Computed values

| formula | symmetry | case | functional | remark | result |
|---|---|---|---|---|---|
| beta-SiC | - | aluminum–carbon defect pair (Al_Si–C_Si), most favourable atomic arrangement for each defect charge | HSE06 | not checked against measurements | formation enthalpy change ΔH_f of the defect (q = -1, E_F = E_VBM) at -1.5% hydrostatic volumetric strain -139 meV; formation enthalpy change ΔH_f of the defect (q = -1, E_F = E_VBM) at +1.5% hydrostatic volumetric strain 132 meV; formation energy shift for q = -1 at E_F = E_V under -2% in-plane biaxial strain on (001), energetically preferred orientation -360 meV; formation energy shift for q = -1 at E_F = E_V under +2% in-plane biaxial strain on (001), energetically preferred orientation 43 meV; change in defect formation energy at -1% strain under uniaxial stress along [110] for charge state -1, most favorable orientation, Fermi level at the VBM -142 meV; change in defect formation energy at +1% strain under uniaxial stress along [110] for charge state -1, most favorable orientation, Fermi level at the VBM 6 meV |
| β-Ga₂O₃ | C2/m | cadmium incorporated on the gallium sublattice (Cd_Ga), most favourable atomic arrangement for each defect charge | HSE06 | the supercell may bias an open shell's anisotropy; not checked against measurements | formation energy relative to the unstrained crystal at -1.5% hydrostatic volume strain, defect charge 0 167 meV; formation energy relative to the unstrained crystal at +1.5% hydrostatic volume strain, defect charge 0 -168 meV; formation enthalpy change of the defect in charge state 0 with -2% equibiaxial strain in the (001) plane 315 meV; formation enthalpy change of the defect in charge state 0 with +2% equibiaxial strain in the (001) plane -353 meV; change in defect formation energy at -1% strain under uniaxial stress along [100], charge state 0 36 meV; change in defect formation energy at +1% strain under uniaxial stress along [100], charge state 0 -44 meV |
| zinc-blende CdTe | F-43m | Na on Cd's site next to a vacancy of Cd, in its lowest form at each charge | HSE06 | the pair may not be bound; not checked against measurements | formation enthalpy change ΔH_f of the defect (q = -3, E_F = E_VBM) at -1.5% hydrostatic volumetric strain -84 meV; formation enthalpy change ΔH_f of the defect (q = -3, E_F = E_VBM) at +1.5% hydrostatic volumetric strain 58 meV; formation energy shift for q = -3 at E_F = E_V under -2% in-plane biaxial strain on (001), energetically preferred orientation -268 meV; formation energy shift for q = -3 at E_F = E_V under +2% in-plane biaxial strain on (001), energetically preferred orientation -246 meV; change in defect formation energy at -1% strain under uniaxial stress along [110] for charge state -3, most favorable orientation, Fermi level at the VBM -141 meV; change in defect formation energy at +1% strain under uniaxial stress along [110] for charge state -3, most favorable orientation, Fermi level at the VBM -61 meV |
| hafnon (HfSiO₄) | - | aluminum–boron defect pair (Al_Si–B_Si), most favourable atomic arrangement for each defect charge | HSE06 | the pair may not be bound; not checked against measurements | formation enthalpy change ΔH_f of the defect (q = -2, E_F = E_VBM) at -1.5% hydrostatic volumetric strain -20 meV; formation enthalpy change ΔH_f of the defect (q = -2, E_F = E_VBM) at +1.5% hydrostatic volumetric strain 7 meV; change in defect formation energy at -2% biaxial strain in the (001) plane for charge state -2, with the Fermi level at the VBM -116 meV; change in defect formation energy at +2% biaxial strain in the (001) plane for charge state -2, with the Fermi level at the VBM 24 meV; change in defect formation energy at -1% strain under uniaxial stress along [100] for charge state -2, most favorable orientation, Fermi level at the VBM -26 meV; change in defect formation energy at +1% strain under uniaxial stress along [100] for charge state -2, most favorable orientation, Fermi level at the VBM 11 meV |
| alpha-quartz SiO₂ | P3₂21 | aluminum–aluminum defect pair (Al_Si–Al_Si), most favourable atomic arrangement for each defect charge | HSE06 | the supercell may bias an open shell's anisotropy; not checked against measurements | formation enthalpy change ΔH_f of the defect (q = -1, E_F = E_VBM) at -1.5% hydrostatic volumetric strain 62 meV; formation enthalpy change ΔH_f of the defect (q = -1, E_F = E_VBM) at +1.5% hydrostatic volumetric strain -65 meV; change in defect formation energy at -2% biaxial strain in the (001) plane for charge state -1, with the Fermi level at the VBM 172 meV; change in defect formation energy at +2% biaxial strain in the (001) plane for charge state -1, with the Fermi level at the VBM -205 meV; change in defect formation energy at -1% strain under uniaxial stress along [100] for charge state -1, most favorable orientation, Fermi level at the VBM 33 meV; change in defect formation energy at +1% strain under uniaxial stress along [100] for charge state -1, most favorable orientation, Fermi level at the VBM -71 meV |
| bixbyite In₂O₃ | - | silver incorporated on the indium sublattice (Ag_In), most favourable atomic arrangement for each defect charge | HSE06 | the supercell may bias an open shell's anisotropy; not checked against measurements | formation enthalpy change ΔH_f of the defect (q = -1, E_F = E_VBM) at -1.5% hydrostatic volumetric strain 65 meV; formation enthalpy change ΔH_f of the defect (q = -1, E_F = E_VBM) at +1.5% hydrostatic volumetric strain -67 meV; formation energy shift for q = -1 at E_F = E_V under -2% in-plane biaxial strain on (001), energetically preferred orientation 7 meV; formation energy shift for q = -1 at E_F = E_V under +2% in-plane biaxial strain on (001), energetically preferred orientation -172 meV; change in defect formation energy at -1% strain under uniaxial stress along [110] for charge state -1, most favorable orientation, Fermi level at the VBM -17 meV; change in defect formation energy at +1% strain under uniaxial stress along [110] for charge state -1, most favorable orientation, Fermi level at the VBM -34 meV |
| cubic Y2O3 | Ia-3 | Al on Y's site next to interstitial O, in its lowest form at each charge | HSE06 | not checked against measurements | formation energy relative to the unstrained crystal at -1.5% hydrostatic volume strain, defect charge 0 -100 meV; formation energy relative to the unstrained crystal at +1.5% hydrostatic volume strain, defect charge 0 92 meV; change in defect formation energy at -2% biaxial strain in the (001) plane, most favorable orientation, charge state 0 -177 meV; E_form(ε = -1%) − E_form(ε = 0), uniaxial σ ∥ [110], q = 0, lowest-energy orientation -55 meV; E_form(ε = +1%) − E_form(ε = 0), uniaxial σ ∥ [110], q = 0, lowest-energy orientation -4 meV |
| zinc-blende ZnS | F-43m | Na on Zn's site next to interstitial H, in its lowest form at each charge | HSE06 | not checked against measurements | formation energy relative to the unstrained crystal at -1.5% hydrostatic volume strain, defect charge 0 115 meV; formation energy relative to the unstrained crystal at +1.5% hydrostatic volume strain, defect charge 0 -120 meV; change in defect formation energy at -2% biaxial strain in the (001) plane, most favorable orientation, charge state 0 112 meV; change in defect formation energy at +2% biaxial strain in the (001) plane, most favorable orientation, charge state 0 -145 meV; E_form(ε = -1%) − E_form(ε = 0), uniaxial σ ∥ [110], q = 0, lowest-energy orientation 12 meV; E_form(ε = +1%) − E_form(ε = 0), uniaxial σ ∥ [110], q = 0, lowest-energy orientation -53 meV |
| ferroelectric orthorhombic HfO₂ | - | scandium–silicon defect pair (Sc_Hf–Si_Hf), most favourable atomic arrangement for each defect charge | HSE06 | not checked against measurements | formation enthalpy change ΔH_f of the defect (q = -1, E_F = E_VBM) at -1.5% hydrostatic volumetric strain -74 meV; formation enthalpy change ΔH_f of the defect (q = -1, E_F = E_VBM) at +1.5% hydrostatic volumetric strain 17 meV; change in defect formation energy at -2% biaxial strain in the (001) plane for charge state -1, with the Fermi level at the VBM -339 meV; change in defect formation energy at +2% biaxial strain in the (001) plane for charge state -1, with the Fermi level at the VBM -37 meV; formation energy relative to the unstrained crystal at -1% strain under [100] uniaxial stress, charge -1, Fermi energy at the valence band edge -37 meV; formation energy relative to the unstrained crystal at +1% strain under [100] uniaxial stress, charge -1, Fermi energy at the valence band edge 12 meV |
| wurtzite GaN | P6₃mc | boron–scandium defect pair (B_Ga–Sc_Ga), most favourable atomic arrangement for each defect charge | HSE06 | not checked against measurements | formation enthalpy change ΔH_f of the defect (q = +1, E_F = E_VBM) at -1.5% hydrostatic volumetric strain -15 meV; formation enthalpy change ΔH_f of the defect (q = +1, E_F = E_VBM) at +1.5% hydrostatic volumetric strain 9 meV; change in defect formation energy at -2% biaxial strain in the (001) plane for charge state +1, with the Fermi level at the VBM 104 meV; change in defect formation energy at +2% biaxial strain in the (001) plane for charge state +1, with the Fermi level at the VBM -59 meV; change in defect formation energy at -1% strain under uniaxial stress along [100] for charge state +1, most favorable orientation, Fermi level at the VBM -14 meV; change in defect formation energy at +1% strain under uniaxial stress along [100] for charge state +1, most favorable orientation, Fermi level at the VBM -33 meV |
| cubic GaAs | - | tin–vacancy defect pair (Sn_Ga–V_Ga), most favourable atomic arrangement for each defect charge | HSE06 | - | formation energy relative to the unstrained crystal at -1.5% hydrostatic volume strain, defect charge 0 -24 meV; formation energy relative to the unstrained crystal at +1.5% hydrostatic volume strain, defect charge 0 1 meV; change in defect formation energy at -2% biaxial strain in the (001) plane, most favorable orientation, charge state 0 -174 meV; change in defect formation energy at +2% biaxial strain in the (001) plane, most favorable orientation, charge state 0 -80 meV; E_form(ε = -1%) − E_form(ε = 0), uniaxial σ ∥ [110], q = 0, lowest-energy orientation -42 meV; E_form(ε = +1%) − E_form(ε = 0), uniaxial σ ∥ [110], q = 0, lowest-energy orientation -33 meV |
| wurtzite AlN | P6₃mc | beryllium–silicon defect pair (Be_Al–Si_Al), most favourable atomic arrangement for each defect charge | HSE06 | not checked against measurements | formation energy relative to the unstrained crystal at -1.5% hydrostatic volume strain, defect charge 0 -157 meV; formation energy relative to the unstrained crystal at +1.5% hydrostatic volume strain, defect charge 0 149 meV; formation enthalpy change of the defect in charge state 0 with -2% equibiaxial strain in the (001) plane -337 meV; formation enthalpy change of the defect in charge state 0 with +2% equibiaxial strain in the (001) plane 283 meV; E_form(ε = -1%) − E_form(ε = 0), uniaxial σ ∥ [100], q = 0, lowest-energy orientation -64 meV; E_form(ε = +1%) − E_form(ε = 0), uniaxial σ ∥ [100], q = 0, lowest-energy orientation 48 meV |
| diamond-cubic Ge | Fd-3m | Bi on Ge's site next to N on Ge's site, in its lowest form at each charge | HSE06 | - | formation energy relative to the unstrained crystal at -1.5% hydrostatic volume strain, defect charge 0 -62 meV; formation energy relative to the unstrained crystal at +1.5% hydrostatic volume strain, defect charge 0 56 meV; change in defect formation energy at -2% biaxial strain in the (001) plane, most favorable orientation, charge state 0 -140 meV; change in defect formation energy at +2% biaxial strain in the (001) plane, most favorable orientation, charge state 0 69 meV; E_form(ε = -1%) − E_form(ε = 0), uniaxial σ ∥ [110], q = 0, lowest-energy orientation -92 meV; E_form(ε = +1%) − E_form(ε = 0), uniaxial σ ∥ [110], q = 0, lowest-energy orientation -43 meV |
| wurtzite ZnO | - | indium–vacancy defect pair (In_Zn–V_O), most favourable atomic arrangement for each defect charge | HSE06 | the pair may not be bound; not checked against measurements | formation enthalpy change ΔH_f of the defect (q = +3, E_F = E_VBM) at -1.5% hydrostatic volumetric strain 351 meV; formation enthalpy change ΔH_f of the defect (q = +3, E_F = E_VBM) at +1.5% hydrostatic volumetric strain -353 meV; change in defect formation energy at -2% biaxial strain in the (001) plane for charge state +3, with the Fermi level at the VBM 659 meV; change in defect formation energy at +2% biaxial strain in the (001) plane for charge state +3, with the Fermi level at the VBM -722 meV; change in defect formation energy at -1% strain under uniaxial stress along [100] for charge state +3, most favorable orientation, Fermi level at the VBM 143 meV; change in defect formation energy at +1% strain under uniaxial stress along [100] for charge state +3, most favorable orientation, Fermi level at the VBM -52 meV |
| β-Si₃N₄ | - | hafnium–phosphorus defect pair (Hf_Si–P_Si), most favourable atomic arrangement for each defect charge | HSE06 | not checked against measurements | formation enthalpy change ΔH_f of the defect (q = +1, E_F = E_VBM) at -1.5% hydrostatic volumetric strain 212 meV; formation enthalpy change ΔH_f of the defect (q = +1, E_F = E_VBM) at +1.5% hydrostatic volumetric strain -210 meV; change in defect formation energy at -2% biaxial strain in the (001) plane for charge state +1, with the Fermi level at the VBM 358 meV; change in defect formation energy at +2% biaxial strain in the (001) plane for charge state +1, with the Fermi level at the VBM -420 meV; change in defect formation energy at -1% strain under uniaxial stress along [100] for charge state +1, most favorable orientation, Fermi level at the VBM 6 meV; change in defect formation energy at +1% strain under uniaxial stress along [100] for charge state +1, most favorable orientation, Fermi level at the VBM -151 meV |
| theta-Al₂O₃ | - | nitrogen–silicon defect pair (N_O–Si_Al), most favourable atomic arrangement for each defect charge | HSE06 | the pair may not be bound; not checked against measurements | formation enthalpy change ΔH_f of the defect (q = +2, E_F = E_VBM) at -1.5% hydrostatic volumetric strain 49 meV; formation enthalpy change ΔH_f of the defect (q = +2, E_F = E_VBM) at +1.5% hydrostatic volumetric strain -50 meV; change in defect formation energy at -2% biaxial strain in the (001) plane for charge state +2, with the Fermi level at the VBM 445 meV; change in defect formation energy at +2% biaxial strain in the (001) plane for charge state +2, with the Fermi level at the VBM -439 meV; formation energy relative to the unstrained crystal at -1% strain under [100] uniaxial stress, charge +2, Fermi energy at the valence band edge 133 meV; formation energy relative to the unstrained crystal at +1% strain under [100] uniaxial stress, charge +2, Fermi energy at the valence band edge -134 meV |
| B1 MgO | - | vanadium incorporated on the magnesium sublattice, most favourable atomic arrangement for each defect charge | HSE06 | the supercell may bias an open shell's anisotropy; not checked against measurements | formation enthalpy change ΔH_f of the defect (q = +1, E_F = E_VBM) at -1.5% hydrostatic volumetric strain 6 meV; formation enthalpy change ΔH_f of the defect (q = +1, E_F = E_VBM) at +1.5% hydrostatic volumetric strain -4 meV; formation energy shift for q = +1 at E_F = E_V under -2% in-plane biaxial strain on (001), energetically preferred orientation 46 meV; formation energy shift for q = +1 at E_F = E_V under +2% in-plane biaxial strain on (001), energetically preferred orientation 14 meV; change in defect formation energy at -1% strain under uniaxial stress along [110] for charge state +1, most favorable orientation, Fermi level at the VBM 34 meV; change in defect formation energy at +1% strain under uniaxial stress along [110] for charge state +1, most favorable orientation, Fermi level at the VBM 43 meV |
| zincblende AlAs | F4̄3m | oxygen–silicon defect pair (O_As–Si_Al), most favourable atomic arrangement for each defect charge | HSE06 | not checked against measurements | formation enthalpy change ΔH_f of the defect (q = +1, E_F = E_VBM) at -1.5% hydrostatic volumetric strain -175 meV; formation enthalpy change ΔH_f of the defect (q = +1, E_F = E_VBM) at +1.5% hydrostatic volumetric strain 165 meV; formation energy shift for q = +1 at E_F = E_V under -2% in-plane biaxial strain on (001), energetically preferred orientation -191 meV; formation energy shift for q = +1 at E_F = E_V under +2% in-plane biaxial strain on (001), energetically preferred orientation 340 meV; change in defect formation energy at -1% strain under uniaxial stress along [110] for charge state +1, most favorable orientation, Fermi level at the VBM -59 meV; change in defect formation energy at +1% strain under uniaxial stress along [110] for charge state +1, most favorable orientation, Fermi level at the VBM 24 meV |
| Si-I | - | gold–bismuth defect pair (Au_Si–Bi_Si), most favourable atomic arrangement for each defect charge | HSE06 | the spin is unsure | formation enthalpy change ΔH_f of the defect (q = +1, E_F = E_VBM) at -1.5% hydrostatic volumetric strain 172 meV; formation enthalpy change ΔH_f of the defect (q = +1, E_F = E_VBM) at +1.5% hydrostatic volumetric strain -170 meV; formation energy shift for q = +1 at E_F = E_V under -2% in-plane biaxial strain on (001), energetically preferred orientation 99 meV; formation energy shift for q = +1 at E_F = E_V under +2% in-plane biaxial strain on (001), energetically preferred orientation -304 meV; change in defect formation energy at -1% strain under uniaxial stress along [110] for charge state +1, most favorable orientation, Fermi level at the VBM 39 meV; change in defect formation energy at +1% strain under uniaxial stress along [110] for charge state +1, most favorable orientation, Fermi level at the VBM -79 meV |
| bcc Fe | - | substitutional zinc dopant (Zn_Fe) | RPBE | this method missed its lab check | ΔE^f (hydrostatic, ΔV/V_0 = -1.5%) 69 meV; ΔE^f (hydrostatic, ΔV/V_0 = +1.5%) -70 meV; ΔE_f at -2% biaxial strain in the (110) plane 110 meV; ΔE_f at +2% biaxial strain in the (110) plane -98 meV; formation energy relative to the unstrained crystal at -1% strain under [100] uniaxial stress 12 meV; formation energy relative to the unstrained crystal at +1% strain under [100] uniaxial stress -16 meV |
| ordered Hf₀.₅Zr₀.₅O₂ | Pc | magnesium–scandium defect pair (Mg_Hf–Sc_Hf), ordered alloy, lowest-energy configuration for each charge state | HSE06 | the pair may not be bound; not checked against measurements | formation enthalpy change ΔH_f of the defect (q = -3, E_F = E_VBM) at -1.5% hydrostatic volumetric strain 89 meV; formation enthalpy change ΔH_f of the defect (q = -3, E_F = E_VBM) at +1.5% hydrostatic volumetric strain -91 meV; change in defect formation energy at -2% biaxial strain in the (001) plane for charge state -3, with the Fermi level at the VBM 19 meV; change in defect formation energy at +2% biaxial strain in the (001) plane for charge state -3, with the Fermi level at the VBM -111 meV; formation energy relative to the unstrained crystal at -1% strain under [100] uniaxial stress, charge -3, Fermi energy at the valence band edge -52 meV; formation energy relative to the unstrained crystal at +1% strain under [100] uniaxial stress, charge -3, Fermi energy at the valence band edge 37 meV |
| hexagonal La₂O₃ | - | aluminum–zirconium defect pair (Al_La–Zr_La), most favourable atomic arrangement for each defect charge | HSE06 | not checked against measurements | formation enthalpy change ΔH_f of the defect (q = -1, E_F = E_VBM) at -1.5% hydrostatic volumetric strain -79 meV; formation enthalpy change ΔH_f of the defect (q = -1, E_F = E_VBM) at +1.5% hydrostatic volumetric strain 42 meV; change in defect formation energy at -2% biaxial strain in the (001) plane for charge state -1, with the Fermi level at the VBM -530 meV; change in defect formation energy at +2% biaxial strain in the (001) plane for charge state -1, with the Fermi level at the VBM 234 meV; change in defect formation energy at -1% strain under uniaxial stress along [100] for charge state -1, most favorable orientation, Fermi level at the VBM -106 meV; change in defect formation energy at +1% strain under uniaxial stress along [100] for charge state -1, most favorable orientation, Fermi level at the VBM -53 meV |
| zincblende ZnTe | - | zinc divacancy (V_Zn–V_Zn), most favourable atomic arrangement for each defect charge | HSE06 | not checked against measurements | formation enthalpy change ΔH_f of the defect (q = -2, E_F = E_VBM) at -1.5% hydrostatic volumetric strain -101 meV; formation enthalpy change ΔH_f of the defect (q = -2, E_F = E_VBM) at +1.5% hydrostatic volumetric strain 72 meV; formation energy shift for q = -2 at E_F = E_V under -2% in-plane biaxial strain on (001), energetically preferred orientation -390 meV; formation energy shift for q = -2 at E_F = E_V under +2% in-plane biaxial strain on (001), energetically preferred orientation -188 meV; change in defect formation energy at -1% strain under uniaxial stress along [110] for charge state -2, most favorable orientation, Fermi level at the VBM -189 meV; change in defect formation energy at +1% strain under uniaxial stress along [110] for charge state -2, most favorable orientation, Fermi level at the VBM -49 meV |
| zinc-blende GaP | F-43m | Zn on Ga's site next to a vacancy of P, in its lowest form at each charge | HSE06 | not checked against measurements | formation energy relative to the unstrained crystal at -1.5% hydrostatic volume strain, defect charge 0 -76 meV; formation energy relative to the unstrained crystal at +1.5% hydrostatic volume strain, defect charge 0 57 meV; change in defect formation energy at -2% biaxial strain in the (001) plane, most favorable orientation, charge state 0 -253 meV; change in defect formation energy at +2% biaxial strain in the (001) plane, most favorable orientation, charge state 0 8 meV; E_form(ε = -1%) − E_form(ε = 0), uniaxial σ ∥ [110], q = 0, lowest-energy orientation -99 meV; E_form(ε = +1%) − E_form(ε = 0), uniaxial σ ∥ [110], q = 0, lowest-energy orientation -3 meV |